Computed values

At the HSE06 level, B on Mo's site in 2H-MoTe2 (P63/mmc) (remark: this charge state isn't settled) shows a minimum B–Te interatomic distance in charge state 0 of 2.23 angstrom, a B dopant offset from the lattice site at q = 0 of 0.97 angstrom, a minimum B–Te interatomic distance in charge state -1 of 2.23 angstrom, a B dopant offset from the lattice site at q = -1 of 0.95 angstrom, a minimum B–Te interatomic distance in charge state -2 of 2.22 angstrom and a B dopant offset from the lattice site at q = -2 of 0.89 angstrom.
According to r2SCAN, Y on Ge's site next to Y on Ge's site in α-quartz GeO2 (P3121) (charge 0) (remark: such values missed their lab check) has an initial-state chemical shift of the oxygen 1s binding energy for one atom 0.7 Å from the centre of the defect, referenced to the perfect lattice of -0.66 eV, an initial-state chemical shift of the germanium 2p binding energy for one atom 2.1 Å from the centre of the defect, referenced to the perfect lattice of 0.04 eV, an initial-state chemical shift of the oxygen 1s binding energy for one atom 2.3 Å from the centre of the defect, referenced to the perfect lattice of -0.97 eV, an initial-state O 1s core-level binding-energy shift relative to the perfect crystal (single atom 2.4 Å from the defect center, lower value of the 2 inequivalent sites at that distance) of -1.23 eV, an initial-state O 1s core-level binding energy shift relative to the pristine crystal for an atom 2.4 Å from the defect center (higher value of 2 inequivalent site types at that distance) of 1.83 eV and an initial-state chemical shift of the oxygen 1s binding energy for one atom 3.2 Å from the centre of the defect, referenced to the perfect lattice of -0.13 eV.
At the DD-PBE0 on HSE06 geometries level, the point defect Fe_Ti in rutile (TiO2) (charge -1, spin 5/2, about D2h symmetry, nucleus: Ti with 6 O at 1.92 to 2.00 Å, 2.96 Å from the atom with the most spin, mean of 2 alike) (remark: hardly checked against measurements for such a metal) shows a ⁴⁷Ti isotropic hyperfine coupling constant of -0.59 MHz and a ⁴⁷Ti anisotropic hyperfine coupling b (A∥ = a + 2b) of -0.18 MHz.
At the PBEsol on HSE06 geometries level, Sn on Ge's site next to interstitial H in diamond-cubic Ge (Fd-3m) (at the measured lattice, charge 0, spin 1/2, about C3v symmetry, nucleus: Ge with 4 Ge at 2.45 to 2.46 Å, 9.14 Å from the atom with the most spin, mean of 3 alike) (remark: this charge is never the stable one; not a gapped ground state in this method; sensitive to the k-mesh; the isotropic part lacks core polarization) shows an a_iso(⁷³Ge) of -1.13 MHz and a uniaxial part (A∥ − A_iso)/2 of the Ge-73 hyperfine tensor of -0.05 MHz.
According to HSE06-D3(BJ)//r2SCAN+rVV10, the reaction AlMe2Cl → AlMeCl* + Me* (dissociative adsorption) on clean monoclinic HfO2(-111) (1.31 nm² cell) (remark: r2SCAN+rVV10 missed its lab check on barriers; a higher saddle may lie on the way; other bonds change too) has a forward barrier from the adsorbed state of 0.74 eV, a TS energy relative to isolated reactants of -2.32 eV and a ΔE‡_rev of 0.16 eV.
At the r2SCAN ΔSCF level, N_O–V_O in romarchite (SnO) (charge +1, atom: N with 4 Sn at 2.15 to 2.24 Å, part of the defect) (remark: such values missed their lab check) shows a N 1s core-level binding energy shift relative to substitutional N on the O site in charge state -1 of 0.62 eV, an initial-state term of ΔE_B(N 1s) (reference: N on the O site, defect charge -1) of 0.74 eV and a final-state contribution to the N 1s core-level shift relative to N on the O site in charge state -1 of -0.12 eV.
According to DD-RSH-CAM, interstitial Ti in InAl3P4 (P-43m) (an ordered alloy) (remark: a lower state may be missing; this method missed its lab check on levels) has a zero-phonon line (ZPL) for electron capture at q = +2 of 1.35 eV, a relaxation energy E_rel (electron capture, initial charge +2) of 0.16 eV, an average phonon energy ⟨ħω⟩ for electron trapping at a defect of charge +2 of 41 meV, a lower bound on the electron–phonon coupling strength (Huang–Rhys S) for electron capture at defect charge +2 of 4.0, a classical energy barrier to non-radiative electron capture by the defect in charge state +2 of 2.16 eV and a vertical emission energy for radiative electron capture by the +2 state of 1.19 eV.
According to rev-vdW-DF2, CH3CHCH3 on Si/Ti-terminated Ti5Si3(0001) (remark: the program warned about an electronic state) has a net Bader charge of the adsorbate of -0.63 e, a change in work function due to adsorption of one adsorbate per 1.44 nm² of -0.54 eV and a highest harmonic vibrational frequency of the adsorbate of 3019 cm-1.
At the rev-vdW-DF2 level, the reaction Co(Me-amd)2* → Co(Me-amd)* + Me-amd* on Si-terminated CoSi2(111) precovered with 6.1 Co per nm² (1.49 nm² cell, Me-amd: N,N'-dimethylacetamidinate) (remark: the barrier may be too high, as the path starts above the reactants' lowest state; DFT didn't follow the whole path) shows a Co-N bond length in the transition state (breaking bond) of 1.97 angstrom, an absolute value of the transition-state imaginary frequency, frozen slab of 275 cm-1, a net Bader charge of the adsorbate at the transition state of -0.66 e and a zero-point vibrational energy correction to the forward reaction barrier of -0.09 eV.
At the LDA level, polar orthorhombic (Pca21) HfO2 with Sc on 6.25% of the cation sites and Mo on 3.12% of the cation sites (stress-free, one quasi-random Hf29Sc2MoO64 cell, uniform polarization reversal with oxygen crossing the cation planes, through Pbcm) (remark: the same calculation in r2SCAN+rVV10 missed its lab check; real films switch at far lower fields) shows a homogeneous-switching coercive field from the path's steepest slope, forward of 18.9 MV/cm and a homogeneous-switching coercive field from the path's steepest slope, backward of 18.6 MV/cm.
According to LAK with a full core hole on r2SCAN geometries, an O atom (of a hydroxyl; neighbours Zn at 2.05 Å (which has 5 O), In at 2.20 Å (6 O); H at 0.969 Å; 0.97 Å from the defect) at interstitial H (charge +1; as a hydroxyl; nearest metals Zn at 2.4 Å, In at 2.6 Å, In at 2.8 Å, In at 2.8 Å and In at 3.4 Å) in amorphous indium zinc oxide with an atomic In:Zn ratio of 2:1 (1 eV broadening, energy scale calibrated to ZnO's measured peak) (remark: not checked against measurements; a learned potential made the glass; includes a lasting rearrangement of the glass) has an O K-edge absorption cross section at the 1st of 2 peaks of 1.03 Mb and an O K-edge absorption cross section at the 2nd of 2 peaks of 0.95 Mb.
According to optB88-vdW//rev-vdW-DF2, SiH3N(C(CH3)(NCH3))(CH3)(ads) → SiH2N(C(CH3)(NCH3))(CH3)(ads) + H(ads) on NiSi(010) with Ni/Si termination (axes b < a < c) (remark: the same calculation in rev-vdW-DF2 missed its lab check; it probably has a faster way to split) has a forward barrier E_a,fwd, referenced to the adsorbed reactant of 0.01 eV and an E_a,app (from the gas-phase reactant) of -1.96 eV.